Computed values

| crystal | space group | system | method | remark | result |
|---|---|---|---|---|---|
| surface reaction Mo(N(CH3)2)4(a) → Mo(CH3NCH2)(N(CH3)2)3(a) + H(a) on Mo(110) with a preadsorbed CH3 density of 5.7 nm⁻² | - | 1.75 nm² cell | RPBE//rev-vdW-DF2 | - | coverage-induced shift of the transition-state energy from its clean-surface value, both relative to the gas phase 4.17 eV |
| bare TiN(100) | - | band of the Ti-N stretch of N bonded to Hf and five Ti (mixed with the motion of the slab's own bonds; one mode per cell) at the reacting site after the step HfCl4 → HfCl3* + Cl*, 1.2 nm² cell | rev-vdW-DF2 | not checked against measurements; the product may have lower forms | infrared intensity per cell for polarization perpendicular to the surface 0.1 km/mol |
| β-Si3N4(0001) functionalized with 6.0 NH2 and 6.0 NH per square nanometer | - | reaction N-H* + Si2H6 → N-SiH2(SiH3)* + H2 (first ligand exchange), 1.50 nm² cell | r²SCAN+rVV10 | this method missed its lab check on barriers | E_act (adsorbed reactants → TS) 1.45 eV; ΔE_TS (vs. separated reactants) 1.10 eV; E(TS) − E(adsorbed products) 1.78 eV; overall E_a (max. rise from any state to a later state, incl. desorption) 1.45 eV |
| a-HfO2 (6.7 OH/nm²) | - | N atom (in C4H12HfN2; bonded to 2 C and Hf) of the adsorbed product of the step O-H* + O-Hf(NMe2)3* → (O)2Hf(NMe2)2* + HNMe2 (earlier: Hf(NMe2)4 binds at O-H and loses NMe2 as HNMe2), coverage 0.84 per nm² | PBEsol ΔSCF on r²SCAN+rVV10 geometries | not checked against measurements; one small patch, and a learned potential made the glass; the product may have lower forms | N 1s binding energy shift relative to N bonded to 2 C and one Hf in gas-phase TDMAH -0.92 eV |
| oxidation of the Si-Si bond in the silicon cluster model SiH(OH)2-SiH3 by H2SO5 in aqueous solution | - | 3 further explicit waters, etchant at 1 mol/L, its parts already together, an alternative to the lowest path found, multistep oxidation | PBE0-D3(BJ)/SMD//B3LYP-D4 | this method missed its lab check | Δ‡G at 25 °C (greatest increase from the reactants or any preceding local minimum) 65.2 kJ mol⁻¹ |
| gaseous TaO(OH)(OtBu)2 | - | name: bis(tert-butoxo)(hydroxo)oxotantalum | ωB97X-D3(BJ) | - | shortest center-to-ligand Ta-O distance 1.728 Å; longest center-to-ligand Ta–O distance 1.923 Å; smallest angle between two Ta–O bonds at the same Ta atom 109 degrees; widest O–Ta–O angle 110 degrees |
| HF-treated Si(111) (starting termination of one H per top Si, uptake of 5.2 HF per nm²) | - | recoil ejection of H from the surface, kick along the outward normal to the H atom, which has 1 H-Si bond to the surface and lies 1.44 Å below the highest atom, 1.15 nm² cell at 0 K, one trajectory after a recoil of 4.168 eV | r²SCAN molecular dynamics | - | normal kinetic energy of the H atom at 1.95 fs 3.59 eV; normal kinetic energy of the H atom at 4.16 fs 2.28 eV; normal kinetic energy of the H atom at 6.98 fs 0.99 eV; normal kinetic energy of the H atom at 11.44 fs 0.35 eV; normal kinetic energy of the H atom at 20.12 fs 0.07 eV; normal kinetic energy of the H atom at 43.15 fs 0.02 eV |
| hydroxylated (001) face of anatase-phase TiO2 bearing 4.7 terminal OH groups per square nanometer | - | surface O atom (bonded to 2 Ti, and to Si of the adsorbate; 0.7 Å below the adsorbate-free surface's top heavy atom) beside intact adsorbed SiCl4, coverage 0.78 per nm² | r²SCAN+rVV10 | the real surface's full reconstruction is left out | d_min(O–Ti) 2.05 Å; longest O-Ti bond distance 2.14 Å; O–Si(ads) bond length 1.65 Å |
| gas-phase reaction Mo(MeCp)(CO)(NO) + C6H5OH → MoH(OC6H5)(MeCp)(CO)(NO) | - | second reactant: a molecular model of a phenolic hydroxyl; surface modeled: an oxidised carbon mask, or a resist | transition-state theory with Eckart tunneling on PW6B95-D3(BJ)//ωB97X-D3(BJ) | not checked against measurements; overstated, as the saddle lies below the reactants | log10(k_∞/cm³ molecule⁻¹ s⁻¹) at 100 °C -14.4; log10(k_∞/cm³ molecule⁻¹ s⁻¹) at 200 °C -14.8; log10(k_∞/cm³ molecule⁻¹ s⁻¹) at 300 °C -15.0; log10(k_∞/cm³ molecule⁻¹ s⁻¹) at 400 °C -15.2 |
| the gas-phase oxidative addition Pt(CH3)2(CO) + HBr → PtH(CH3)2Br(CO) | - | - | r²SCAN-D4//ωB97X-D3(BJ) | the same calculation in ωB97M-V missed its lab check on activation energies; part of the path wasn't followed, so the barrier may be higher | enthalpy change from the separated reactants to the singlet activated complex at 298 K -49.7 kJ mol⁻¹ |
| amorphous gallium zinc oxide with an atomic Ga:Zn ratio of 5:1 | - | O atom (bonded to 3 Ga; 2.12 Å from the defect) at an O vacancy (charge +2; the missing O was bonded to 2 Ga and 2 Zn; nearest metals Ga at 2.2 Å, Ga at 2.4 Å, Zn at 2.5 Å, Zn at 2.8 Å and Ga at 3.4 Å) | DFT-r2SCAN | not checked against measurements; a learned potential made the glass; without the cell's charged background, about 0.2 eV higher per unit of positive charge; with the core hole its sign may differ | O 1s binding energy shift in the initial-state approximation, relative to the O mean in the pristine film 0.55 eV; ΔE_B(O 1s, initial state) with respect to the same site in the defect-free cell 1.00 eV |
| rhombohedral LaAlO3 | - | aluminum-site manganese, net spin 4 μB at charge 0 and 5 μB at charge -1 | DFT-HSE06 | such values missed their lab check | 0 K emission peak width (FWHM) for capture of a VBM hole by the -1 charge state 0.53 eV |
| (110) surface of germanium with every outermost atom terminated by a single hydrogen atom | - | etch step (*Ge)(*GeH)GeCl2 + HCl(g) → (*Ge)GeCl3 + *GeH2 (HCl breaking the Ge-Ge chain bond; once the site has reacted with 1 HCl), 1.36 nm² cell | r²SCAN+rVV10 | this method missed its lab check on barriers; a higher saddle may lie on the way; other bonds change too; the saddle covers only a later part of the step | E_act (adsorbed reactants → TS) 1.54 eV; ΔE_TS vs. isolated reactants 1.24 eV |
| zinc-blende InP | F-43m | Be on In's site next to Sn on In's site, charge 0, Cs symmetry | PBEsol at r²SCAN's lattice | - | average distance between the defect Be and its 4 neighbouring P atoms in a supercell of 64 lattice sites sampled at a single k-point 2.266 Å |
| near-interface Si vacancy in SiO2/Si0.75Ge0.25(110) with the Si0.75Ge0.25 strained to match Si | - | 0.8 Å into the Si0.75Ge0.25 from interface 2, at a site bonded to 1 O + 3 Si | DFT-r2SCAN | one site in one model; one charge is only metastable; includes a wider rearrangement of the stack; not converged with the cell's size; the same calculation in HSE06 missed its lab check | Fermi level position above the Si0.75Ge0.25 VBM where the stable charge state changes between 0 and -1 0.64 eV; Fermi level position above the Si0.75Ge0.25 VBM where the stable charge state changes between -1 and -2 1.20 eV |
| CO2 on α-cristobalite SiO2(101) with 4.9 F/nm² | - | coverage 0.61 per nm², intact | r²SCAN+rVV10 | not checked against measurements | ΔE_ads (negative means binding) -0.24 eV |